Simulation summary

| Formula | Symmetry | Case | Method | 50% quantile of the κL-weighted phonon frequency distribution [cm⁻¹] | 90% quantile of the κL-weighted phonon frequency distribution [cm⁻¹] |
|---|---|---|---|---|---|
| BaO6PtRu | P312, No. 149 | at T = 300 K | r²SCAN | 61 | 161 |
| RuSeTe | P213, No. 198 | at T = 300 K | r²SCAN | 75 | 158 |
| Mg5MnSb4 | P3m1, No. 156 | at T = 300 K | r2SCAN+rVV10 | 44 | 90 |
| MgHfO3 (magnesium hafnate) | R3c, No. 161 | at T = 600 K | r²SCAN | 68 | 131 |
| F2OSeTb2 | P63/m, No. 176 | at T = 300 K | r²SCAN | 49 | 137 |
| CuS2Sc | C2/m, No. 12 | at T = 600 K | r²SCAN | 45 | 137 |
| Al2Se6Zn3 | R3, No. 146 | at T = 300 K | r²SCAN | 35 | 64 |
| D022 VPt3 | I4/mmm | at 300 K | r²SCAN | 72 | 153 |
| CuSeO4 (copper selenate) | P21/m, No. 11 | at T = 300 K | r²SCAN | 64 | 224 |
| wadeite-type potassium tetrasilicate | - | at T = 600 K | r²SCAN | 94 | 483 |
| SrGe(PO4)2 | C2/c | at 600 K | r²SCAN | 68 | 419 |
| Fe6Ge5 | C2/m | at 300 K | r²SCAN | 59 | 173 |
| AsCaO6Ta | P-31c, No. 163 | at T = 300 K | r²SCAN | 63 | 150 |
| CeOSbZn | P4/nmm, No. 129 | at T = 300 K | r²SCAN | 49 | 278 |
| K3O8P2Tb | P21/m, No. 11 | at T = 600 K | r²SCAN | 53 | 248 |
| CeSi3N5 | P212121 | at 600 K | r²SCAN | 64 | 407 |
| BaCuP | P-6m2, No. 187 | at T = 300 K | r²SCAN | 53 | 107 |
| Au3Dy3Sb4 | I-43d, No. 220 | at T = 600 K | r²SCAN | 24 | 68 |
| MgTiIrGa | F-43m | at 300 K | r²SCAN | 56 | 116 |
| Ba6Nb4O18Sn | R-3m, No. 166 | at T = 300 K | r²SCAN | 50 | 257 |
| Sr2Mn3O8 | C2/m | at 600 K | r2SCAN+U | 73 | 217 |
| Gd2IrO6 | P212121, No. 19 | at T = 600 K | r²SCAN | 43 | 96 |
| FeMg3O8Si2 | Pmc21, No. 26 | at T = 600 K | r2SCAN+U | 93 | 260 |
| Cd2HgSeTe2 | Cmc21, No. 36 | at T = 300 K | r2SCAN+rVV10 | 17 | 74 |
| As2Mo2O12Sr | P21/c, No. 14 | at T = 600 K | r²SCAN | 63 | 350 |
| Ba2CoO6Te | Fm-3m, No. 225 | at T = 600 K | r2SCAN+U | 72 | 293 |
| hydrophilite (calcium chloride) | - | at T = 300 K | r2SCAN+rVV10 | 70 | 206 |
| Mg2VO3 | Immm | at 300 K | r2SCAN+U | 133 | 315 |
| YSc2N3 | P-3m1 | at 600 K | r²SCAN | 119 | 372 |
| CoCr4MgO8 | I-4m2, No. 119 | at T = 300 K | r2SCAN+U | 85 | 168 |
| MgO10V4Zn | Amm2, No. 38 | at T = 600 K | r2SCAN+U | 68 | 600 |
| ordered W0.5Mo0.5S2 | P-3m1, No. 164 | at T = 600 K | r2SCAN+rVV10 | 112 | 154 |